First-principles data

dimolybdenum carbide (Mo2C) (Pbcn, orthorhombic), (001) slab, 10.4 Å film by PBEsol => density of states within about 0.2 eV of the Fermi level 0.734 states/eV per atom
(11-20) WSiC2 surface (R3m, rhombohedral), 7.8 Å film by PBEsol => density of states within about 0.2 eV of the Fermi level 0.407 states/eV per atom